| compound | space group | theory | remark | energy of mixing from Ta2NbAu and Hf2NbAu in the P4/mmm structure [meV/atom] |
|---|---|---|---|---|
| Hf3TaNb2Au2 | I4mm | LDA | doubtful: it includes the strain energy of another functional's geometry | -4.668 |
| HfTaNbAu | I4/mmm | WC | doubtful: it includes the strain energy of another functional's geometry | -6.810 |